DFT results

1. gaseous PtF5⁺, triplet, cation of: platinum pentafluoride: PBE0-D3(BJ)//ωB97X-D3(BJ) ΔE$_{elec}$ (quintet − triplet) 0.57 eV
2. 180° polarization domain wall with (110) as its wall plane in ferroelectric tetragonal BaTiO$_{3}$, out-of-plane-polarized, biaxial in-plane strain ε$_{∥}$ = -2%: LDA on r²SCAN+rVV10 geometries (remark: not checked against measurements) domain wall energy 28.7 mJ/m²
3. amorphous multicomponent oxide with In, Ga and Zn cations in a mole ratio of 2:2:1, O atom (bonded to 1 In and 2 Ga; 2.79 Å from the defect) at interstitial H (charge +1; as a hydroxyl; nearest metals In at 2.3 Å, Ga at 2.6 Å, In at 2.6 Å, In at 2.7 Å and Ga at 2.9 Å): LAK on r²SCAN geometries (remark: such values missed their lab check; a learned potential made the glass) ¹⁷O C_Q 4.87 MHz
4. a-InGaZnO$_{4}$ (cooling rate 270 K/ps), Ga atom (bonded to 4 O; 3.72 Å from the defect) at an O vacancy holding two H (charge 0; as two H on metals; the missing O was bonded to 1 In, 1 Ga and 2 Zn; nearest metals Ga at 1.9 Å, Zn at 2.1 Å, Zn at 3.1 Å, In at 3.3 Å and In at 3.4 Å): r2SCAN (remark: such values missed their lab check; a learned potential made the glass; includes a lasting rearrangement of the glass) ⁷¹Ga quadrupolar coupling constant C_Q 22.0 MHz, electric field gradient asymmetry parameter 0.37
5. monoclinic (P21/c) ZrO2 with Lu on 18.8% of the cation sites and compensating vacancies on 4.69% of the O sites, stress-free, one quasi-random Zr26Lu6O61 cell: r²SCAN+rVV10 (remark: the monoclinic phase is strongly distorted) calculated density 6.435 g/cm^3, effective frequency of the polar phonons 328 1/cm
6. EtSH adsorbed on hydroxylated hexagonal La2O3(0001), with 10.0 OH per nm², coverage 0.83 per nm², intact: r²SCAN+rVV10 (remark: not checked against measurements; one of several forms of this termination; the surface is metastable, as it has a lower form; at best metastable, as a reacted form is lower in r2SCAN+rVV10) ΔE$_{ads}$ (negative means binding) -0.63 eV
7. pre-reactive complex for gas-phase ligand exchange between TaBr5 and AlCl3 to form TaBr4Cl and AlBrCl2, singlet: ωB97X-D3(BJ) S − S(separated reactants) at 298 K and 1 bar -154.8 J/(mol K), sum of Hirshfeld charges on the atoms of the first reactant 0.36 e
8. freestanding HfO$_{2}$ membrane with (110) faces and 8 cation layers, derived from the polar oIII polymorph (Pca2_1), polarization axis c, lattice free to relax in plane, areas based on the as-cleaved geometry, adsorbate-free: HSE06 on r²SCAN+rVV10 geometries (remark: not checked against measurements; the k-mesh can miss a band edge) average ionization potential of the two surfaces 6.66 eV, EA (average of both surfaces) 1.44 eV, calculated bandgap energy (counting any surface states) 5.21 eV
9. gas-phase reaction WBr5 → WBr4 + Br: a collision-limit estimate on PBE0-D3(BJ) (remark: not checked against measurements; spin-orbit coupling is treated only roughly) maximum possible log10 k∞ at 200 °C, k∞ in s⁻¹ -5.2, maximum possible log10 k∞ at 300 °C, k∞ in s⁻¹ -1.5, maximum possible log10 k∞ at 400 °C, k∞ in s⁻¹ 1.1
10. cubic BAs (F$\bar{4}$3m), v$_{B}$, total spin moment of 2 μB in the -1 charge state and 1 μB in the -2 charge state: HSE06 (remark: the spin is unsure) (1-/2-) CTL above the VBM 1.15 eV, (1-/2-) CTL below the CBM 0.68 eV
11. gas-phase reaction HfCpCl3 + Si(NH2)4 → Hf(NH2)Cl3 + Si(NH2)3(cyclo[CHCHCHCHCH]), second reactant: a molecular model of an amino group; surface modeled: silicon nitride: ωB97X-D3(BJ) (remark: another of the model's groups binds in the highest saddle, which may lie too low) S(TS) − ΣS(isolated starting reactants) at 298 K and 1 bar for step 2 of 2 on the singlet path -190.6 J/(mol K), vibrational zero-point term in H(TS) − H(separated reactants) for elementary step 2 of 2 along the singlet route 0.4 kJ/mol
12. reaction Rh(MeCp)(chd)* + O* → Rh(cyclo[C(CH2)CHCHCHCH])(chd)* + OH* on Rh(211), chd: 1,3-cyclohexadiene: rev-vdW-DF2 length of the breaking C-H bond in the transition state 1.45 Å, TS H···O distance (bond formation) 1.42 Å, absolute value of the transition-state imaginary frequency, frozen slab 1453 1/cm, net atomic Bader charges summed over the adsorbate in the transition state -0.68 e, zero-point energy correction to the forward activation energy -0.16 eV